Simulation summary

With HSE06@PBE, we obtain for a sheet of HfS2 a calculated band gap of 2.13 eV.
With LDA, we obtain for a sheet of PtSSe (two layers, turned 180°, S over Pt) a calculated band gap of 0.61 eV.
With PBE+D3(BJ), we obtain for an isolated sheet of SnSSe a calculated band gap of 0.94 eV.
With rev-vdW-DF2, we obtain for Mo₂SSeTe₂ [P3m1, no. 156] a calculated band gap of 0.48 eV.